[HSE06@PBE] monoclinic Al₃InO₆ (space group Cm, #8): calculated band gap = 4.8 eV
[DFT-PBEsol] rhombohedral AlFeLa₂O₆ (space group R-3, #148), +0.8% isotropic strain within the (0001) plane: lattice constant a = 5.406 Å
[DFT-PBE] tetragonal AgCo₂Ti (space group P4/mmm, #123): density of states within about 0.2 eV of the Fermi level = 0.619 states/eV per atom, mean Fermi velocity = 2.376 10⁵ m/s, spin polarisation near the Fermi level = -83.39 %, largest spin moment on one atom = 0.641 μB
[DFT-r2SCAN] trigonal GeHf₂O₆ (space group P-3m1, #164) (remark: doubtful: it includes the strain energy of another functional's geometry): formation energy = -2.9 eV per atom
[PET-OMAD-S (machine-learned potential)] orthorhombic Al₂Ba₃Si₂ (space group Immm, #71), -3% isotropic strain within the (100) plane: energy relative to the unstrained cell = 13.11 meV/atom, mean in-plane stress, positive in tension = -2.381 GPa
[DFT-PBEsol] trigonal Cu₂GaInO₄ (space group P-3m1, #164): calculated smallest direct gap = 0.829 eV
[DFT-PBE] hexagonal AgCo₂Pd (space group P-6m2, #187), +0.8% axial strain in the [1-100] direction: net magnetic moment = 1.0 μB per atom
[DFT-r2SCAN] orthorhombic N₂TaV (space group Amm2, #38), -0.8% isotropic strain within the (001) plane: longest distance from N to its first shell of neighbours = 2.204 Å, strain normal to the (001) plane = 0.456 %